Simulation summary

Calculations on the etch step (*Si)3Si• + CF4(g) → (*Si)3SiF + CF3(g) (the dangling bond taking F from CF4) on hydrogen-terminated silicon (111) with one Si-H bond per top-layer atom (A_cell = 1.15 nm²) with transition-state theory on RPBE//r2SCAN+rVV10 (remark: r2SCAN+rVV10 missed its lab check on barriers; semilocal DFT tends to lower or remove radicals' barriers) yield a log10 reaction rate (s⁻¹ per free site, from gas, 1 Torr, 25 °C) of -16.8, a log10 reaction rate (s⁻¹ per free site, from gas, 1 Torr, 250 °C) of -8.1 and a log10 reaction rate (s⁻¹ per free site, from gas, 1 Torr, 600 °C) of -3.2.

With transition-state theory on rev-vdW-DF2//r2SCAN+rVV10, we obtain for the ligand transfer F* + SiCl3(CH3) → Cl* + SiFCl2(CH3), which hands Cl to the added Al atom (originally bonded to 5 F) on α-AlF3(01-12) with one extra AlF3 formula unit (1.92 nm² slab cell) (remark: r2SCAN+rVV10 missed its lab check on barriers; a lower path may exist; the barrier may be largely the molecule's release from another site) a log10 of the rate per empty site in s⁻¹ for gas-phase reactant at 1 Torr crossing the barrier at 150 °C of -10.7, a log10 of the rate per empty site in s⁻¹ for gas-phase reactant at 1 Torr crossing the barrier at 250 °C of -8.6, a log10 of the rate per empty site in s⁻¹ for gas-phase reactant at 1 Torr crossing the barrier at 350 °C of -7.2, a log10 of the first-order rate constant in s⁻¹ for reaction of the adsorbed reactant at 150 °C of -5.5, a log10 of the first-order rate constant in s⁻¹ for reaction of the adsorbed reactant at 250 °C of -2.1 and a log10 of the first-order rate constant in s⁻¹ for reaction of the adsorbed reactant at 350 °C of 0.2.

With transition-state theory on HSE06-D3(BJ)//r2SCAN+rVV10 with a ωB97M-V cluster correction, we obtain for the etch step (*Si)2GeCl2 + Cl2(g) → (*Si)GeCl3 + *SiCl (Cl2 breaking the Ge-Si back bond; once the site has reacted with 1 Cl2) on Si0.5Ge0.5(100)-(2×1) surface, each dimer atom capped by one Cl (bonded neighbors of one Ge in the initial state: Cl (2.14 Å), Cl (2.24 Å), Si (2.37 Å), Si (2.46 Å), lateral cell area 1.22 nm²) (remark: r2SCAN+rVV10 missed its lab check on barriers; a lower path may exist; includes the strain of a crowded layer; one random arrangement of the alloy) a log10 of the rate per empty site in s⁻¹ for gas-phase reactant at 1 Torr crossing the barrier at 25 °C of -11.2, a log10 of the rate per empty site in s⁻¹ for gas-phase reactant at 1 Torr crossing the barrier at 250 °C of -5.5, a log10 of the rate per empty site in s⁻¹ for gas-phase reactant at 1 Torr crossing the barrier at 600 °C of -2.2, a log10 of the first-order rate constant in s⁻¹ for reaction of the adsorbed reactant at 25 °C of -5.0 and a log10 of the first-order rate constant in s⁻¹ for reaction of the adsorbed reactant at 250 °C of 2.0.

Calculations on the reaction H(g) + NH2* → NH* + H2(g) (abstraction by a radical) at a surface Si atom on otherwise H-terminated 4H-SiC(11-20) (next to an H-covered C atom, in-plane cell area 1.07 nm²) with transition-state theory on r2SCAN+rVV10 (remark: this method missed its lab check on barriers) yield a base-10 logarithm of the per-site rate (s⁻¹, per free site) of barrier crossing from the gas at 1 Torr and 1100 °C of 4.0, a base-10 logarithm of the per-site rate (s⁻¹, per free site) of barrier crossing from the gas at 1 Torr and 1350 °C of 4.2 and a base-10 logarithm of the per-site rate (s⁻¹, per free site) of barrier crossing from the gas at 1 Torr and 1600 °C of 4.3.